Calculated properties

| formula | space group | theory | lowest zone-center optical phonon frequency (negative if imaginary) [cm⁻¹] |
|---|---|---|---|
| orthorhombic VW2Si2Ge | Cmmm | DFT-PBEsol | -121.5 |
| orthorhombic rubidium copper oxide (RbCuO2) | Cmcm | DFT (r2SCAN) | 69.37 |